DFT results

compound, symmetry, case, theory, remark, result
Cs4Ag2PBi, Amm2, -, MS0, -, hole effective mass (harmonic mean over directions) 1.303 m0; median optical excitation energy 3.347 eV
Tl4MnSnF12, R-3m, (0001)-plane biaxial strain: +1%, r²SCAN, -, hole effective mass (harmonic mean over directions) 2.163 m0; highest spin moment of any atom 2.768 μ_B; strain energy per atom -0.035 meV/atom; mean in-plane stress (negative in compression) 0.277 GPa
BaSr2AlO4F, I4/mcm, "-2.4% (110) biaxial strain, out-of-plane dimension fixed", r2SCAN+D3(BJ)-ATM, -, hole effective mass (harmonic mean over directions) 1.787 m0; strain energy per atom 14.36 meV/atom; mean in-plane stress (negative in compression) -6.911 GPa
HgMgS2, R3m, -, r²SCAN, -, hole effective mass (harmonic mean over directions) 0.353 m0
Mo4Te7Se, Cm, "-3.6% biaxial strain in the (100) plane, other dimensions held", rev-vdW-DF2, doubtful, hole effective mass (harmonic mean over directions) 0.678 m0
Mg6TiO8, Fm-3m, -, r²SCAN, -, hole effective mass (harmonic mean over directions) 1.991 m0
Ge2N2O, Imm2, "+2% (100) biaxial strain, out-of-plane dimension fixed", GGA-PBEsol, -, hole effective mass (harmonic mean over directions) 1.298 m0; strain energy per atom 5.607 meV/atom; mean in-plane stress (negative in compression) 3.523 GPa
PtN2, Pa-3, -0.8% biaxial strain in the (001) plane, WC, doubtful, hole effective mass (harmonic mean over directions) 0.274 m0
Hf2Zr2S5Se3, Pm, +4.5% shear strain between [100] and [010], GLLB-SC, -, hole effective mass (harmonic mean over directions) 0.340 m0
ordered GaTe0.5Se0.5, P3m1, P3m1 atomic arrangement with 33% mixed pairs, MS1, -, hole effective mass (harmonic mean over directions) 0.292 m0
Mg2CdS2Te, Cmc21, -, r²SCAN, doubtful, hole effective mass (harmonic mean over directions) 2.042 m0
C18H10S4, P-1, -, r2SCAN+D3(BJ), doubtful, hole effective mass (harmonic mean over directions) 1.487 m0
HSbTe2, C2/m, -, r2SCAN+D3(BJ), -, hole effective mass (harmonic mean over directions) 0.516 m0; median optical excitation energy 2.846 eV
Li2ZnBr2I2, P1, -, GGA-PBEsol, -, hole effective mass (harmonic mean over directions) 0.995 m0; G_Hill 5.98 GPa; modulus of elasticity (Hill average) 15.58 GPa; Poisson's ratio from the Hill-averaged bulk and shear moduli 0.304; isotropic aggregate VP 2.333 km/s
LiAlSe2, I-42d, -, mBEEF, -, hole effective mass (harmonic mean over directions) 0.666 m0
C20H18, C2, (001)-plane biaxial strain: +1.2%, HLE16, -, hole effective mass (harmonic mean over directions) 5.031 m0
NaMg2AlSeS3, Cm, -, r²SCAN, doubtful, hole effective mass (harmonic mean over directions) 1.821 m0
Mg6SSe2Te3, Pm, -, GGA-PBEsol, -, hole effective mass (harmonic mean over directions) 0.671 m0
Cs2SnClBr5, I4mm, -, r²SCAN, doubtful, hole effective mass (harmonic mean over directions) 1.248 m0
NaGaCr2O8, C2/m, (100)-plane biaxial strain: +1.2%, GGA-PBEsol, doubtful, hole effective mass (harmonic mean over directions) 2.145 m0
TeAsBr, P3m1, -, r2SCAN+rVV10, -, hole effective mass (harmonic mean over directions) 0.683 m0; energy per atom referenced to the C2/m structure -21.39 meV/atom
CsBiSSe, R3m, (0001)-plane biaxial strain: +1.6%, r2SCAN+SOC, -, hole effective mass (harmonic mean over directions) 0.901 m0; strain energy per atom 3.109 meV/atom; mean in-plane stress (negative in compression) 0.937 GPa
GaAl4P2As3, I-4m2, -, SG4, -, hole effective mass (harmonic mean over directions) 0.249 m0; G_Hill 41.60 GPa; modulus of elasticity (Hill average) 106.0 GPa; elastic stiffness c11 142.6 GPa; elastic stiffness c12 33.15 GPa
ordered Ge0.5Si0.5O2, P-421m, (001)-plane biaxial strain: +0.8%, GGA-PBEsol, -, hole effective mass (harmonic mean over directions) 1.304 m0; strain energy per atom 1.339 meV/atom; mean in-plane stress (negative in compression) 3.388 GPa